Simulation summary

compound, space group, theory, theoretical band gap [eV]
RhTaO4, I41md, HSE, 2.74